Simulation summary

## ordered Hf0.8Ti0.2C(310) slab [I4/m, #87]
r²SCAN results
surface energy σ: 1.8 J m-2